hybrid DFT (HSE06) gives monoclinic CuCdAlS3 (Cm) (biaxially strained by +1% in the (001) plane) a lowest ω_opt(Γ) (< 0 if imaginary) of 63.09 1/cm.
hybrid DFT (HSE06) predicts that TaMo5 (Cmmm) (+2% biaxial strain in the (001) plane, other dimensions held) has a density of states within about 0.2 eV of the Fermi energy of 0.404 states/eV per atom, a total energy per atom referenced to zero strain of 22.85 meV per atom and an average in-plane stress (tensile positive) of 11.25 GPa.
DFT (PBEsol) predicts that tetragonal AlTiTa (P4/nmm) has an in-plane ρ_0 × λ (⊥ c) of 6.553 10⁻¹⁶ Ω m², a c-axis resistivity–mean free path product of 45.97 10⁻¹⁶ Ω m², an isotropic Poisson ratio (VRH) of 0.316, a v_L (polycrystal) of 4.991 km/s, a polycrystalline transverse sound velocity of 2.589 km/s and a Debye characteristic temperature from elastic data of 337.4 K.
r²SCAN+D3(BJ) gives AsSe2 (C2/m) (remark: without LO-TO splitting) a highest optical phonon frequency at Γ of 283 1/cm.
DFT (PBEsol) gives tetragonal Al2NP (P-4m2) a lowest ω_opt(Γ) (< 0 if imaginary) of 109.5 1/cm, a one-third of the trace of the high-frequency dielectric tensor of 7.637 and a polarization-averaged long-wavelength refractive index of 2.764.
DFT (r2SCAN) gives Z-phase TaCrN (P4/nmm) ((100)-plane biaxial strain: +1%, cell clamped out of plane) a density of states within about 0.2 eV of the Fermi energy of 0.344 states/eV per atom, a total energy per atom referenced to zero strain of 4.856 meV per atom and an average in-plane stress (tensile positive) of 6.859 GPa.
r²SCAN+SOC gives CdHgSe2 (Cm) a formation enthalpy of -0.51 eV/atom.
DFT (LDA) predicts that HfTaSi (Ima2) has a formation enthalpy of -0.68 eV/atom.
MS0 predicts that rhombohedral LuCuO2 (R-3m) ((10-10)-plane biaxial strain: +2%, cell clamped out of plane) has a computed E_g of 2.37 eV.
EAM (force field) predicts that tetragonal PtCu (P4/mmm) has a cell volume per atom of 12.8 Å3/atom.
DFT (PBEsol) predicts that tetragonal Cs2GeCl5I (I4mm) (biaxially strained by +1.5% in the (110) plane) has a computed E_g of 1.07 eV.
PBEsol+D3 gives hexagonal SrAl2P2 (P63/mmc) (cell parameters taken from SrAl2As2) (remark: doubtful: the gap is so narrow that the bands may be crossed or inverted) a computed E_g of 0.13 eV.
DFT (PBEsol) gives orthorhombic Sr2Bi2O7 (Imma) a cell volume per atom of 15.1 Å3/atom.
DFT (LDA) predicts that orthorhombic PtGeTe (Pmn21) has a density of states within about 0.2 eV of the Fermi energy of 0.179 states/eV per atom.
hybrid DFT (HSE06) predicts that tetragonal stannic selenide (I-42d) (under uniaxial strain of -4.5% in the [110] direction, other dimensions fixed) has a lowest ω_opt(Γ) (< 0 if imaginary) of 41.50 1/cm.
DFT (r2SCAN) predicts that monoclinic RbTaSCl4 (C2) (biaxially strained by +1% in the (010) plane) has a total energy per atom referenced to zero strain of 0.361 meV per atom and an average in-plane stress (tensile positive) of 0.196 GPa.
hybrid DFT (HSE06) predicts that monoclinic Hg5S2SeTe2 (C2/m) has a cell volume per atom of 24.8 Å3/atom.
DFT (PBEsol) gives MgIrZn2 (I4/mmm) a stiffness matrix element C13 of 119.2 GPa, a stiffness matrix element C33 of 188.7 GPa, a stiffness matrix element C44 of 88.97 GPa, an orientationally averaged unscreened plasma frequency of 5.909 eV, an ab-plane unscreened plasma frequency of 5.953 eV and an unscreened plasma frequency along c of 5.819 eV.
PET-MAD-S 1.6 (machine-learned potential) gives tetragonal NaCaBN2 (I-4m2) a cell volume per atom of 17.7 Å3/atom.
DFT (PBEsol) predicts that trigonal Cd4HgZnTe6 (P3m1) has a bulk modulus K of 42 GPa.
DFT (PBEsol) gives rhombohedral ScZn3InO6 (R3m) (remark: without LO-TO splitting) a highest optical phonon frequency at Γ of 727 1/cm.
hybrid DFT (HSE06) gives tetragonal AuLi4 (I4/mmm) a formation enthalpy of -0.25 eV/atom.
TPSS predicts that pseudocubic Si3P4 (P-43m) has an orientationally averaged effective hole mass (harmonic average) of 0.313 m_0.
DFT (PBEsol) gives monoclinic CdAlSiN3 (P21) a lowest ω_opt(Γ) (< 0 if imaginary) of 110.7 1/cm, a one-third of the trace of the high-frequency dielectric tensor of 5.410 and a polarization-averaged long-wavelength refractive index of 2.326.
hybrid DFT (HSE06) gives 15R-carborundum (under uniaxial strain of +1.6% in the [11-20] direction, other dimensions fixed) a lowest ω_opt(Γ) (< 0 if imaginary) of 168.7 1/cm.
MEAM (force field) predicts that cubic Co3NiFe4 (Im-3m) has a lowest ω_opt(Γ) (< 0 if imaginary) of 62.34 1/cm.
SevenNet-l3i5 (machine-learned potential) gives orthorhombic Y3GaO6 (Cmc21) (pressurized to 8 GPa) a lowest ω_opt(Γ) (< 0 if imaginary) of 90.57 1/cm.
DFT (r2SCAN) gives orthorhombic B4P2AsSb (Amm2) (pressurized to 10 GPa) a cell volume per atom of 12.8 Å3/atom.
MS1 predicts that trigonal NbMoSe3Te (P3m1) ((0001)-plane biaxial strain: -3%, cell clamped out of plane) has a density of states within about 0.2 eV of the Fermi energy of 0.546 states/eV per atom.
DFT (r2SCAN) predicts that orthorhombic LaZr2Ga2 (Fmmm) has a density of states within about 0.4 eV of the Fermi energy of 1.078 states/eV per atom and a frequency of the highest optical mode at Γ in the computed cell of 218.5 1/cm.
GW (G0W0 from r²SCAN) predicts that monoclinic K3GeSe3 (C2/m) (biaxially strained by -2.4% in the (010) plane) has a computed lowest direct bandgap of 3.765 eV.
RPA@r²SCAN gives ScAl2F9 (P-3m1) a formation enthalpy of -3.94 eV/atom.